1. gaseous Ti(SH)2, name: bis(sulfanyl)titanium: r²SCAN-D4//ωB97X-D3(BJ) (remark: not checked against measurements; a ground state's spin is unsure) electron affinity E(optimized neutral) − E(optimized anion) 1.16 eV
2. C diffusion into the Co/Si-terminated CoSi<sub>2</sub>(110) surface, carbon at 1.2 atoms per nm², moving from its lowest energy minimum at depths up to 2.15 Å to its lowest at depths of 2.15 to 4.3 Å: RPBE + harmonic transition-state theory on rescaled rev-vdW-DF2 geometries and vibrations (remark: not checked against measurements; a lower route may have been missed) decimal logarithm of the rate constant k in reciprocal seconds at 200 °C -2.3, decimal logarithm of the rate constant k in reciprocal seconds at 300 °C 0.4, decimal logarithm of the rate constant k in reciprocal seconds at 400 °C 2.3
3. iPrOH adsorbed on 4H-SiC(0001), with one OH on each top Si atom, molecularly adsorbed at 1.02 per nm²: r²SCAN+rVV10 (remark: an idealized termination) sum of the net atomic Bader charges over the adsorbate 0.03 e, vacuum level shift upon adsorption -0.24 eV
4. bare RuAl(110), surface Ru atom (bonded to 6 Al and 4 Ru, and to Cl of the adsorbate; level with the adsorbate-free surface's top heavy atom; one of 3 alike) beside reacted WCl6 (split into Cl4W (on Al and Ru) and 2 × Cl (on Al and Ru)), coverage 1.00 per nm²: RPBE ΔSCF on r²SCAN+rVV10 geometries (remark: its lab check passed, but had no case like this; other products may be lower) XPS chemical shift of Ru 3d5/2 from the substrate component 0.00 eV